Calculated properties

r2SCAN+rVV10 run on free-standing (001) slab of nonpolar orthorhombic (Pbcn) Hf0.5Zr0.5O2 with 4 cation layers, bare slab with cations ordered in alternating Hf and Zr planes, Miller indices for a 5.0 × 5.7 × 5.2 Å cell (remark: not checked against measurements) finished: mean Bader charge of the cations in cation layer 1, counted inward from the surface and averaged over the two faces = 2.60 e, mean Bader charge of the cations in cation layer 2, counted inward from the surface and averaged over the two faces = 2.67 e
r2SCAN+rVV10 run on freestanding AlN thin film with (110) surfaces and 3 cation layers derived from the Fm-3m rocksalt structure, unpassivated (remark: not checked against measurements) finished: mean Bader charge of the cations in cation layer 1, counted inward from the surface and averaged over the two faces = 2.26 e, mean Bader charge of the cations in cation layer 2, counted inward from the surface and averaged over the two faces = 2.45 e
r2SCAN+rVV10 run on substrate-free TiO2 film (tetragonal rutile, P42/mnm) with (110) orientation and 3 layers of cations, unpassivated (remark: not checked against measurements) finished: mean Bader charge of the cations in cation layer 1, counted inward from the surface and averaged over the two faces = 2.32 e, mean Bader charge of the cations in cation layer 2, counted inward from the surface and averaged over the two faces = 2.35 e
r2SCAN+rVV10 run on Pca2_1 ZrO2 (010) slab in vacuum (12 cation layers), bulk polarization along c, pristine surfaces (remark: not checked against measurements) finished: mean Bader charge of the cations in cation layer 1, counted inward from the surface and averaged over the two faces = 2.58 e, mean Bader charge of the cations in cation layer 2, counted inward from the surface and averaged over the two faces = 2.67 e, mean Bader charge of the cations in cation layer 3, counted inward from the surface and averaged over the two faces = 2.68 e, mean Bader charge of the cations in cation layer 4, counted inward from the surface and averaged over the two faces = 2.68 e, mean Bader charge of the cations in cation layer 5, counted inward from the surface and averaged over the two faces = 2.68 e, mean Bader charge of the cations in cation layer 6, counted inward from the surface and averaged over the two faces = 2.68 e
r2SCAN+rVV10 run on a free-standing (011) film of 8 cation layers cut from polar orthorhombic (Pca21) HfO2, polar axis c, with 4 H2O taken up on each face and 1 × (H⁺ taken off on the positive face and H⁺ added on the negative face) per 37 Å² cell (remark: not checked against measurements) finished: avg. cation Bader charge, cation layer no. 1 from positive polar face = 2.65 e, avg. cation Bader charge, cation layer no. 2 from positive polar face = 2.67 e, avg. cation Bader charge, cation layer no. 3 from positive polar face = 2.66 e, avg. cation Bader charge, cation layer no. 4 from positive polar face = 2.66 e, avg. cation Bader charge, cation layer no. 5 from positive polar face = 2.66 e, avg. cation Bader charge, cation layer no. 6 from positive polar face = 2.66 e
r2SCAN+rVV10 run on a free-standing (010) film of 10 cation layers cut from β (C2/m) Ga2O3, indexed on a 12.2 × 3.0 × 5.8 Å cell, with 4 H2O taken up on each face per 69 Å² cell (remark: not checked against measurements) finished: mean Bader charge of the cations in cation layer 1, counted inward from the surface and averaged over the two faces = 1.93 e, mean Bader charge of the cations in cation layer 2, counted inward from the surface and averaged over the two faces = 1.96 e, mean Bader charge of the cations in cation layer 3, counted inward from the surface and averaged over the two faces = 1.96 e, mean Bader charge of the cations in cation layer 4, counted inward from the surface and averaged over the two faces = 1.95 e, mean Bader charge of the cations in cation layer 5, counted inward from the surface and averaged over the two faces = 1.95 e
r2SCAN+rVV10 run on a free-standing (101) film of 4 cation layers cut from rutile (P42/mnm) GeO2, bare (remark: not checked against measurements) finished: mean Bader charge of the cations in cation layer 1, counted inward from the surface and averaged over the two faces = 2.45 e, mean Bader charge of the cations in cation layer 2, counted inward from the surface and averaged over the two faces = 2.58 e
r2SCAN+rVV10 run on free-standing wurtzite (P6_3mc) ZnO(11-20) slab with 11 cation layers, unpassivated (remark: not checked against measurements) finished: mean Bader charge of the cations in cation layer 1, counted inward from the surface and averaged over the two faces = 1.22 e, mean Bader charge of the cations in cation layer 2, counted inward from the surface and averaged over the two faces = 1.26 e, mean Bader charge of the cations in cation layer 3, counted inward from the surface and averaged over the two faces = 1.26 e, mean Bader charge of the cations in cation layer 4, counted inward from the surface and averaged over the two faces = 1.27 e, mean Bader charge of the cations in cation layer 5, counted inward from the surface and averaged over the two faces = 1.27 e, mean Bader charge of the cations in cation layer 6, counted inward from the surface and averaged over the two faces = 1.27 e
r2SCAN+rVV10 run on substrate-free alpha-Al2O3 film (R-3c corundum) with (11-20) orientation and 6 layers of cations, 4.8 x 4.8 x 13.0 Å reference cell for hkl, uncovered surfaces (remark: not checked against measurements) finished: mean Bader charge of the cations in cation layer 1, counted inward from the surface and averaged over the two faces = 2.50 e, mean Bader charge of the cations in cation layer 2, counted inward from the surface and averaged over the two faces = 2.52 e, mean Bader charge of the cations in cation layer 3, counted inward from the surface and averaged over the two faces = 2.52 e
r2SCAN+rVV10 run on a free-standing (110) film of 8 cation layers cut from cubic (fluorite, Fm-3m) CeO2, with 1 × (O replaced by 2 Cl) on each face per 42 Å² cell (remark: not checked against measurements) finished: mean Bader charge of the cations in cation layer 1, counted inward from the surface and averaged over the two faces = 2.33 e, mean Bader charge of the cations in cation layer 2, counted inward from the surface and averaged over the two faces = 2.38 e, mean Bader charge of the cations in cation layer 3, counted inward from the surface and averaged over the two faces = 2.39 e, mean Bader charge of the cations in cation layer 4, counted inward from the surface and averaged over the two faces = 2.38 e